HSE06 hybrid DFT run on HfZrO4 in Pc, point defect Pt_Hf, spin-polarized, total moment 0 μB at charge state -2 and 1 μB at charge state -3, not the lowest-energy structure but a metastable one at charge state -2 (remark: it has rearranged away from the named sites; one charge is never the lowest (negative U)) finished: generalised configuration coordinate offset ΔQ between the -2 and -3 charge states = 3.84 amu^½ Å, maximum atomic displacement between charge states -2 and -3 = 0.52 Å
r2SCAN+rVV10//rev-vdW-DF2 run on CH2CH2OH adsorbed on the Mo(110) surface (remark: the same calculation in rev-vdW-DF2 missed its lab check) finished: formation energy w.r.t. CH4(g) + H2O(g) + H2(g) = 0.91 eV
HSE06 hybrid DFT run on β-Si3N4 in P63/m, C on Si's site next to P on Si's site, in its lowest form at each charge (remark: the supercell may bias an open shell's anisotropy; its two charges lie on unlike sites or axes; a charge isn't stable at this strain; not checked against measurements) finished: ε(+1/0) − E_VBM at +2% biaxial (001) strain = 3.674 eV
HSE06 hybrid DFT run on baddeleyite-type HfO2, point defect v_Hf, charge -3, spin 1/2, about C1 symmetry, nucleus: Hf with 7 O at 2.03 to 2.28 Å, 2.05 Å from the atom with the most spin (remark: this charge is never the stable one) finished: Voronoi spin population of the atom = -0.013 electrons, s-projected spin magnetization within the atom's PAW sphere = -0.001 electrons, d-projected spin magnetization within the atom's PAW sphere = -0.013 electrons
ωB97M-V//ωB97X-D3(BJ) run on gas-phase dissociation AlMe2I⁺ → AlMeI⁺ + CH3 (remark: not checked against measurements) finished: 0 K dissociation energy = 1.19 eV
HSE06 at r2SCAN's lattice run on alpha-quartz SiO2, B_Si–P_Si complex, q = 0, point group C1 finished: ⟨d(B–O)⟩ over 3 O neighbors of the defect B = 1.373 Å, d_min(P–O) at the defect = 1.459 Å
PBE0-D3(BJ) on r2SCAN+rVV10 geometries run on amorphous carbon-doped silicon oxide (SiCOH) with a methyl/Si molar ratio of two thirds (represented by Si27C18O45H54), one Xe atom (remark: not checked against measurements; the glass is a bond-switching model; in some cells the top is approximate, as no saddle converged, or one of the path's saddles is unconfirmed, so the barrier may be too low, or a lower path may be missing) finished: median activation energy of permeability for 5 model cells (peak of the lowest-barrier path across the glass, gas-phase reference) = 0.39 eV, overall diffusion barrier along the optimal minimum-energy path (MEP) through the glass, referenced to the lowest-energy site (5-cell median) = 0.68 eV
DFT-LDA run on rutile TiO2 with 1 Pb_Ti and 1 V_O per 12-f.u. cell, lowest arrangement found, stress-free, space group Pm, the ideal rutile cell's axes a ≤ b, single domain at 0 K and fixed strain (remark: the same calculation in r2SCAN+rVV10 missed its lab check; the rutile cell is partly reconstructed; the rutile cell can't hold a distortion that may lower it; the cell is polar, so this may be a frozen ferroelectric's response; undoped rutile TiO2 comes out much too soft) finished: lowest principal static dielectric constant = 79.3, middle eigenvalue of the static dielectric tensor = 90.2, maximum static dielectric eigenvalue ε_max = 275
RPBE on rescaled rev-vdW-DF2 geometries run on C_Ti in γ-TiAl(110) (Al termination, site depth 1.3 Å), Miller indices in the 4-atom cell setting, C relaxes out of the substitutional position (remark: the same calculation in rev-vdW-DF2 missed its lab check on pure metals; metastable, as a structure with a displaced host atom lies lower) finished: E_sub (C from CH4(g) − 2 H2(g), Ti to Ti(s)) = 3.18 eV, segregation energy E_seg with respect to the same type of site at a depth of 4.2 Å (negative if this site is favoured) = 0.28 eV
CCSD(T)//ωB97X-D3(BJ) run on gas-phase ion-pair formation e⁻ + tBu → Me2C=CH2⁺ + H⁻ + e⁻, parent molecule: tert-butyl radical (remark: not checked against measurements) finished: thermochemical onset at 0 K = 9.94 eV
HISS run on a Ge dangling bond (backed by three Ge) near the interface of GeO2 on Ge(001), 0.9 Å into the Ge from interface 1, total charge 0, reaction: Ge-H + HF → Ge-F + H2 (remark: one path at one site in one model; may include a change elsewhere in the stack; not checked against measurements) finished: energy of the initial state with respect to a lone neutral passivated site and a free HF molecule = 0.00 eV, transition-state energy relative to the isolated neutral passivated site and gas-phase HF = 1.88 eV, relative energy of the final state (zero = neutral passivated site alone + HF gas) = 0.29 eV, reaction energy referenced to isolated reactants, with the products fully separated = 0.15 eV
CCSD(T)//ωB97X-D3(BJ) run on ion-pair production in the gas phase (e + AsF2Br → AsF2⁺ + Br⁻ + e) (remark: not checked against measurements) finished: thermochemical onset at 0 K = 8.58 eV
RPBE//rev-vdW-DF2 run on Rh(cyclo[CCHCHCHCH])(CO)2 adsorbed on Si-terminated MnP-type RhSi(011) (axes b < a < c) (remark: the same calculation in rev-vdW-DF2 missed its lab check) finished: reaction energy to form it from solid rhodium and gaseous CH4, H2O and H2 = 10.21 eV
LAK ΔSCF on r2SCAN geometries run on amorphous InGaZnO4, In atom (with a share of the trapped electrons; neighbours O at 2.13, 2.19, 2.38 and 2.61 Å; nearest metal Zn at 2.94 Å; 2.87 Å from the defect) at interstitial H (charge -1; as a hydroxyl; nearest metals Ga at 2.4 Å, Ga at 2.6 Å, Zn at 2.9 Å, In at 2.9 Å and Zn at 3.0 Å) (remark: not checked against measurements; a learned potential made the glass; it may ionize in a larger cell; metals trap two of the electrons, and in HSE06 such forms are almost never as stable as charge +1; includes a lasting rearrangement of the glass; without the cell's charged background, about 0.2 eV higher per unit of positive charge) finished: In 3d core-level binding energy shift relative to the In average in the defect-free film = -0.95 eV
ωB97M(2)//PBE0-D3(BJ) run on gas-phase reaction SnMe3Ph → SnMe3 + Ph (remark: not checked against measurements) finished: enthalpy of bond dissociation at 298 K = 341.8 kJ mol⁻¹
LAK on r2SCAN geometries run on In-Ga-Zn oxide (amorphous, 3:1:1 metal atomic ratio), H atom (neighbours Zn at 1.62 Å (which has 3 O), In at 2.00 Å (5 O); nearest O at 2.52 and 2.53 Å) at an O vacancy holding one H (charge -1; as H on metal; the missing O was bonded to 2 In and 1 Zn; nearest metals Ga at 1.1 Å, Zn at 1.8 Å, Zn at 2.0 Å, In at 3.3 Å and Zn at 3.4 Å) (remark: such values missed their lab check, which had only other elements; a learned potential made the glass; it may ionize in a larger cell; metals trap two of the electrons, and in HSE06 such forms are almost never as stable as charge +1) finished: ²H quadrupole coupling constant C_Q = 0.057 MHz, asymmetry parameter η of the electric field gradient tensor = 0.40
r2SCAN-D4/SMD//B3LYP-D4 with no outer waters and a literature proton hydration energy run on aqueous half-reaction [MoO3F(H2O)]⁻ + H2O + e⁻ ⇌ [MoOF(OH)4]²⁻ (remark: the same calculation in ωB97M-V/SMD missed its lab check; the method's mean absolute error on like measurements is 0.26 V) finished: standard reduction potential vs. SHE = -1.35 V
HSE06 on r2SCAN geometries run on amorphous In-Zn oxide (In:Zn = 1:2), O atom (bonded to 1 In and 3 Zn; 2.98 Å from the defect) at an O vacancy (charge +2; the missing O was bonded to 2 In and 2 Zn; nearest metals In at 2.2 Å, Zn at 2.3 Å, Zn at 2.4 Å, In at 2.6 Å and Zn at 3.4 Å) (remark: such values missed their lab check; a learned potential made the glass; includes a lasting rearrangement of the glass) finished: ¹⁷O quadrupolar coupling constant C_Q = -3.88 MHz
ωB97M-V//ωB97X-D3(BJ) run on loss of Cl⁻ from ClCO on gas-phase electron attachment to leave neutral CO (remark: not checked against measurements) finished: thermochemical onset at 0 K = -3.29 eV
scalar-relativistic ωB97M-V run on single gas-phase pair of neutral Sr and Y atoms, state: lowest found, energy reference: free atoms (remark: not checked against measurements) finished: E_int at R = 0.3 Å = 9317.0 eV, E_int at R = 0.35 Å = 6212.8 eV, E_int at R = 0.4 Å = 4348.0 eV, E_int at R = 0.45 Å = 3183.8 eV, E_int at R = 0.5 Å = 2294.6 eV, E_int at R = 0.6 Å = 1244.0 eV
ωB97M(2)//PBE0-D3(BJ) run on gas-phase reaction Mg(NEtMe)2 + NH3 → Mg(NH2)(NEtMe) + HNEtMe (remark: not checked against measurements) finished: enthalpy of reaction at 298 K = -3.0 kJ mol⁻¹
harmonic transition-state theory on rev-vdW-DF2 run on dissociation of adsorbed TaBr3 into TaBr2* and Br* on Si-terminated TaSi2(10-12) (remark: this method missed its lab check on barriers; the surface itself rearranges) finished: lg(k_fwd/s⁻¹) at 200 °C = 9.8, lg(k_fwd/s⁻¹) at 300 °C = 10.3, lg(k_fwd/s⁻¹) at 400 °C = 10.6
rev-vdW-DF2 run on bilayer of GaSe-type Ga2SSe (Se-Ga-Ga-S from the bottom) on H-MoTe2 midway between AbA BaaB and AbA CbbC stacking, bottom-up stacking notation, uppercase anions, strained into a commensurate 1×1 cell (remark: not checked against measurements) finished: electrostatic potential of the top vacuum region relative to the bottom one = -218.1 mV
ωB97M-V//r2SCAN+rVV10 run on hydroxylated monoclinic ZrO2(-111), with 4.5 bridging OH per nm², reaction O-H* + HfCl4 → O-HfCl3* + HCl at a full inhibitor layer of trimethoxy(propyl)silane (bound by Si(nPr)(OMe)3 + H* → SiC5H13O2* + CH4O; 2.3 per nm²), 1.33 nm² cell (remark: not checked against measurements; other bonds change too) finished: transition-state energy relative to the separated reactants = 0.33 eV, ETS − EIS, with the adsorbed state as initial state (IS) = 0.77 eV, shift of the transition-state energy by the inhibitor, inhibited less uninhibited surface, each at its best site = 2.73 eV, energy change of reaction from isolated reactants to adsorbed products = 0.24 eV, overall energy change of reaction from isolated reactants to isolated products = -0.40 eV
r2SCAN-D4//PBE0-D3(BJ) run on gas-phase reaction Al(CH3O)Cl2 → AlHCl2 + HCHO (remark: the same calculation in ωB97M-V missed its lab check on main-group barriers; the saddle lies below the separated products) finished: one-step enthalpy of activation, 298 K = 173.8 kJ mol⁻¹
r2SCAN meta-GGA run on amorphous Ga-Zn oxide (Ga:Zn = 5:1), Zn atom (neighbours O at 1.91, 2.00, 2.06, 2.16 and 2.34 Å; nearest metal Ga at 2.81 Å; 6.13 Å from the defect) at an O vacancy holding one H (charge 0; as H on metal; the missing O was bonded to 3 Ga; nearest metals Ga at 1.8 Å, Ga at 1.9 Å, Ga at 2.3 Å, Ga at 2.9 Å and Ga at 3.3 Å) (remark: not checked against measurements; a learned potential made the glass; the isotropic part lacks core polarization; this form is never the stable one in HSE06) finished: contact hyperfine coupling to the Zn-67 nucleus = 36.2 MHz, smallest-magnitude ⁶⁷Zn A-tensor principal component = 34.8 MHz, ⁶⁷Zn hyperfine coupling Ayy (intermediate-magnitude principal value) = 35.8 MHz, largest-magnitude ⁶⁷Zn A-tensor principal component = 38.2 MHz
B2GP-PLYP-D3(BJ)//ωB97X-D3(BJ) run on gas-phase dissociative ionization e⁻ + OsCp2 → OsCp⁺ + Cp + 2 e⁻ (remark: not checked against measurements) finished: thermochemical onset at 0 K = 13.04 eV
HSE06 on r2SCAN geometries run on In-Ga-Zn oxide (amorphous, 2:1:1 metal atomic ratio), O atom (neighbours In at 2.09 Å (which has 5 O), Ga at 2.11 Å (5 O), In at 2.28 Å (5 O), In at 2.31 Å (6 O); 2.58 Å from the defect) at an O vacancy (charge +1; the missing O was bonded to 3 In and 1 Ga; nearest metals In at 1.9 Å, In at 2.0 Å, Ga at 2.4 Å, In at 2.8 Å and Zn at 3.3 Å) (remark: not checked against measurements; a learned potential made the glass; it may ionize in a larger cell; this form is never the stable one in HSE06) finished: one-third of the trace of the ¹⁷O hyperfine tensor = -73.9 MHz, principal ¹⁷O HFCC (smallest in magnitude) = -64.8 MHz, oxygen-17 principal hyperfine parameter A of intermediate magnitude = -65.0 MHz, ¹⁷O hyperfine coupling Azz (largest-magnitude principal value) = -91.9 MHz
RPBE run on S impurity at the hcp Ru (10-11)[1-210] symmetric tilt GB, number of solute atoms per unit GB area = 1.52 nm⁻² (remark: the same calculation in r2SCAN missed its lab check) finished: E_seg at the most stable site (reference: most stable site in bulk Ru, negative = bound) = -0.96 eV
r2SCAN-D4//ωB97X-D3(BJ) run on gas-phase dissociation MeCN → CN + CH3, parent molecule: acetonitrile (remark: not checked against measurements) finished: bond cleavage energy at 0 K = 5.08 eV
ωB97X-D3(BJ) run on gaseous Co(SiCl3)(CO)4⁺, doublet, cation of: tetracarbonyl(trichlorosilyl)cobalt finished: internuclear separation R(Co–Si) = 2.314 Å, minimum Co–C distance between central atom and ligand = 1.892 Å, longest Co–C distance from the central atom to a ligand = 1.941 Å, smallest angle between two Co–C bonds at the same Co atom = 96 °, max. bond angle C-Co-C = 154 °, smallest angle subtended at cobalt by its carbon and silicon neighbours = 83 °
harmonic transition-state theory on r2SCAN+rVV10//rev-vdW-DF2 run on the reaction H2* → 2 H* on Rh(111) precovered with 1.3 acac per nm², 1.57 nm² cell, acac: acetylacetonate (remark: the same calculation in rev-vdW-DF2 missed its lab check on clean surfaces' barriers; the slab's lower magnetic state isn't used) finished: log10 kb (s⁻¹ per site, unit coverages) at 300 °C = 8.2, base-10 logarithm of the reaction probability per incident gas molecule at 300 °C, if not blocked by the layer = 0.0